{"formula": "Gd3BiO7", "sg": "P-1", "case": "neutral gadolinium vacancy (VGd), site 2i at 0.26 0.48 0.39, Gd-rich", "xc": "r2SCAN meta-GGA", "defect formation enthalpy ΔH_f [eV]": 12.00}
{"formula": "CaGa2S4", "sg": "Fddd", "case": "gallium-on-calcium antisite defect (GaCa), site 8a at 0.12 0.12 0.12", "xc": "r²SCAN with HSE06 band edges", "zero-phonon energy for electron capture at a centre of charge 0 [eV]": 2.39, "d_FC (electron capture, initial charge state 0) [eV]": 0.81, "average phonon energy for electron capture in charge state 0 [meV]": 25, "lower-bound estimate of the Huang–Rhys parameter S for electron trapping in charge state 0": 32.2, "classical electron capture barrier ΔE_b (initial charge 0) [eV]": 0.77, "emission peak energy for radiative electron capture in charge state 0 [eV]": 1.58}
{"formula": "orthorhombic La2TiO5", "case": "nitrogen substitutional on oxygen (NO), site 4c at 0.26 0.25 0.38", "xc": "r²SCAN with HSE06 band edges", "emission FWHM at 300 K for electron capture in charge state 0 [eV]": 0.73}
{"formula": "Y3IrCu2Al3", "sg": "P-62m", "case": "(10-10) surface, terminated by Y over Cu", "xc": "r2SCAN meta-GGA", "scalar surface stress ½ Tr f (positive if tensile) [N/m]": 0.7}
{"formula": "Be2Ge2AsP3", "sg": "C2", "case": "C on As's site, in the growth that favours it most", "xc": "r²SCAN with HSE06 band edges", "E_form at the VBM (q = 0) [eV]": 2.58, "E_form at the VBM (q = -1) [eV]": 2.62}
{"formula": "LaMgNi4", "sg": "F-43m", "case": "(La_Mg + Mg_La) defect complex, charge: 0", "xc": "r2SCAN meta-GGA", "formation energy of a close antisite pair [eV]": 0.40}
{"formula": "Cu2InO4", "sg": "I41/a", "case": "(211) surface, ending in O over O and InO and, on the other side, ending in Cu over O", "xc": "r2SCAN meta-GGA", "γ_avg [J/m²]": 1.24, "average tensile surface stress (τ_11 + τ_22)/2 [N/m]": 3.3}
{"formula": "MgNb2S4", "sg": "Pnnm", "case": "(010) surface, terminated by half a layer of Mg over 2 S, from the bulk band edges", "xc": "HSE06 hybrid DFT", "E_vac − E_CBM [eV]": 1.46}